Q: What does r2SCAN give for O interstitial in amorphous InGaZnO$_{4}$ (at a site where it rests at charge 0 as a peroxide ion, with O bonded to Ga at 1.85 Å, In at 2.28 Å, In at 2.29 Å, and O bonded to Zn at 1.96 Å, In at 2.22 Å) (remark: a learned potential made the glass; not checked against measurements, and a related check on crystals missed; a single hole may be bound too weakly; one site in one model)?
A: The effective correlation energy U is -0.24 eV.

Q: What does HISS give for O interstitial in amorphous Ga-Zn-O (Ga:Zn = 1:2) (site where it relaxes to a peroxide ion in the 0 charge state, with one O coordinated to Zn at 1.92 and 2.08 Å and the other to Ga at 1.88 Å and Zn at 2.03 Å) (remark: a learned potential made the glass; not checked against measurements, and a related check on crystals missed; a single hole may be bound too weakly; one site in one model; includes a lasting rearrangement of the glass)?
A: The effective correlation energy U is -0.56 eV.

Task: estimate the r2SCAN result for a Si dangling bond (backed by three Si, a centre of the Pb family) near the interface of SiO$_{2}$ on pseudomorphic Si$_{0.75}$Ge$_{0.25}$(110) with the in-plane lattice constant of Si (1.0 Å from interface 1 on the Si$_{0.75}$Ge$_{0.25}$ side) (remark: one site in one model; the same calculation in HSE06 failed its lab check on Si and SiC).
Answer: effective correlation energy U (charge 0) 0.73 eV

Q: What does r2SCAN give for a peroxo defect of charge +2 arising from hole self-trapping in noncrystalline Ga-Zn oxide (Ga:Zn molar ratio 1:1) (on atoms at most a few Å from an O site at the VB maximum, starting Zn–O bond distances 1.89/1.90/1.91 Å) (remark: a learned potential made the glass; not checked against measurements, and a related check on crystals missed; a single hole may be bound too weakly; one site in one model; a lower form of another sort isn't counted; the holes would rather be in the valence band)?
A: The effective correlation energy U is -0.03 eV.

Task: estimate the TASK result for a near-interface Si vacancy in SiO$_{2}$/Si(110) (Si side of interface 1, 2.9 Å in, site bound to 4 Si) (remark: one site in one model; a nearby site is lower; a lower state of another sort isn't counted; the same calculation in HSE06 missed its lab check).
Answer: effective correlation energy U (charge 0) 0.82 eV and effective correlation energy U (charge -1) 0.36 eV

Task: estimate the TASK result for interstitial H near the interface of amorphous Al2O3 on amorphous InGa3Zn2O8 (1.3 Å into the amorphous InGa3Zn2O8 from interface 2, bonded to 1 O at charge +1, bonded to 1 Ga + 1 In at charge -1) (remark: one site in one model; not converged with the cell's size; its depth differs with its charge; the same calculation in HSE06 missed its lab check).
Answer: effective correlation energy U (charge 0) -3.64 eV

Task: estimate the TASK result for a Ga vacancy near the interface of Al2O3 on GaN(0001) (3.4 Å into GaN from interface 1, Ga-polarity (0001) face of GaN touching Al$_{2}$O$_{3}$, 4 bonds to N) (remark: one site in one model; the defect moves or rebonds away from this site; includes a wider rearrangement of the stack; the same calculation in HSE06 missed its lab check).
Answer: effective correlation energy U (charge 0) 0.50 eV

Task: estimate the HSE06 result for a substitutional nitrogen impurity (N_O) in an amorphous oxide of In and Ga in the atomic ratio 1:5 (site: O, original bonds: O–Ga 1.87 Å, O–Ga 1.94 Å, O–In 2.16 Å) (remark: a learned potential made the glass; not checked against measurements, and a related check on crystals missed; a single hole may be bound too weakly; one site in one model; includes a lasting rearrangement of the glass).
Answer: effective correlation energy U -0.39 eV